With MACE-MPA-0 (machine-learned potential), we obtain for MoPt2-type WPt2 a formation energy of -0.3 eV atom⁻¹.
With revPBE, we obtain for Li2NbBiO6 (R-3) a formation energy of -1.7 eV atom⁻¹.
Calculations on Ba2ZrHfO6 (#123) with RPBE yield a formation energy of -3.3 eV atom⁻¹.
Calculations on AuCu7In4 (#164) with DFT-PBEsol yield a formation energy of 0.0 eV atom⁻¹.